First-principles data

formula; space group; case; functional; Na–S nearest-neighbour bond length for charge 0 [Å]; off-center distance of the Na dopant, charge state 0 [Å]
2H-MoS2; P63/mmc; Na on Mo's site; r2SCAN+rVV10; 2.54; 0.04